Calculated properties

[PBE+U] NiO7Sn2Y in Cmme, No. 67: formation energy per atom = -2.19 eV per atom
[DFT-PBE] As3Ga8P5 in Pm, No. 6: hole effective mass (harmonic mean over directions) = 0.166 m_0
[DFT-r2SCAN] O6Si2Ti in C2, No. 5: atomic volume = 14.3 Å³/atom
[DFT-PBEsol] O9Pb3SnTi2 in Cm, No. 8, [001]–[010] shear strain: +4.5%: calculated electronic band gap = 2.25 eV
[optB88-vdW] ZrSSe in P3m1: stiffness matrix element C33 = 39.89 GPa, stiffness matrix element C44 = 10.39 GPa
[PET-MAD-S 1.6 (machine-learned potential)] O4RuW in Cmmm, No. 65, +1% (010) biaxial strain: atomic volume = 11.1 Å³/atom
[DFT-r2SCAN] AsGaIn2Sb2 in Imm2, No. 44: ρ = 5.563 g/cm³, average nearest-neighbour interatomic distance = 2.622 Å, lattice parameter a = 4.421 Å, length of lattice vector b = 13.33 Å, lattice parameter c = 6.257 Å, mean distance between the indium site and the 4 closest atoms = 2.773 Å
[DFT-r2SCAN] CN3Ti8 in P2/m, No. 10, at 9 GPa: lattice parameter a = 4.900 Å, length of lattice vector b = 3.018 Å, lattice parameter c = 9.771 Å, ρ = 5.022 g/cm³, average nearest-neighbour interatomic distance = 2.048 Å, shortest Ti–neighbor distance in the first coordination shell = 2.043 Å
[TPSS] AlMoCo6 in P4/mmm: electronic DOS in a window of about ±0.2 eV centered on the Fermi energy = 1.151 states/eV per atom, spin polarization near the Fermi level = -48.44 %, max. atomic spin moment m_s = 1.308 μB
[DFT-PBE] alpha-Si3N4 in P31c, -2.25% biaxial strain in the (0001) plane, other dimensions held: avg. in-plane stress (+ = tension) = -12.98 GPa
[DFT-PBE] HfO8Zr3 in P-4m2, No. 115: atomic volume = 11.5 Å³/atom
[DFT-PBE] MgO2Zn in Cm, No. 8: formation energy per atom = -2.05 eV per atom
[DFT-r2SCAN] Hf3N5Zr2 in R-3m, No. 166, -2% strain applied along the [1-100] axis: electronic DOS in a window of about ±0.2 eV centered on the Fermi energy = 0.314 states/eV per atom, energy difference ΔE with respect to the unstrained lattice = 5.489 meV/atom, uniaxial stress σ (positive in tension) = -7.634 GPa
[DFT-PBEsol] O5TiW in Pm, No. 6, at 2.5 GPa: atomic volume = 11.7 Å³/atom
[MACE-MPA-0 (machine-learned potential)] PdPtSi in Pm, No. 6: atomic volume = 14.6 Å³/atom
[HSEsol] AlAs3Ga2In3P3 in P31m, No. 157, P31m ordering, 33% unlike pairs: calculated electronic band gap = 0.60 eV